[MACE-MPA-0 (machine-learned potential)] Hf3Ti3CoSb2 in P-62m: C44 = 75.25 GPa, Poisson's ratio (Hill) = 0.320, longitudinal sound speed in the polycrystalline material = 4.590 km s⁻¹, transverse sound velocity v_t of the polycrystalline aggregate = 2.360 km s⁻¹, elastic-constant Debye temperature T_D = 294.4 K
[GGA-PBEsol] SrIrGe3 in I4mm: density of states N(E) averaged over approximately E_F ± 0.4 eV = 0.359 states/eV per atom
[HSE06+D3(BJ)] As2PS6 in P-31m: density of states N(E) averaged over approximately E_F ± 0.4 eV = 0.211 states/eV per atom
[HISS] CoAgCu4 in P4mm, (110) surface, 7.3 Å film (remark: doubtful): spin polarization P close to the Fermi level = -3.45 %
[GGA-PBEsol] ScInTe2 in R3m, Bi atom occupying a Te lattice site (site 1 of 2), 1 in 14: density of states N(E) averaged over approximately E_F ± 0.4 eV = 0.189 states/eV per atom
[r2SCAN+rVV10] Ta2NbCN2 in P3m1, P substituting for N (next to 6 Ta), 1 in 8: density of states N(E) averaged over approximately E_F ± 0.4 eV = 0.413 states/eV per atom
[optB88-vdW] KRhSe2(10-10) slab in P-3m1, 6.6 Å film (remark: doubtful: it includes the strain energy of another functional's geometry): surface energy = 0.69 J m⁻²
[PBEsol+SOC] Zr2VCo3 in R-3m: density of states N(E) averaged over approximately E_F ± 0.4 eV = 1.050 states/eV per atom
[HSE] Sr2ZnS3 in Pnma, As atom occupying a S lattice site (site 2 of 3), 1 in 24: substitution energy E_sub = 3.13 eV
[GGA-PBEsol] Pd4Bi4TeSe3 in R3: density of states N(E) averaged over approximately E_F ± 0.4 eV = 0.414 states/eV per atom, mixing enthalpy with respect to P213 PdBiSe and P213 PdBiTe = 8.495 meV per atom
[r2SCAN+rVV10] Ca3Ag3As2Sb(10-10) slab in P-62m, 18.7 Å film: theoretical band gap = 0.00 eV
[GGA-PBEsol] Fe2Al in I4/mmm (remark: doubtful: it relaxed to a cell whose proportions differ from the given one's by over 8%; without LO-TO splitting): highest phonon wavenumber at q = 0 (without LO–TO splitting) = 345 cm-1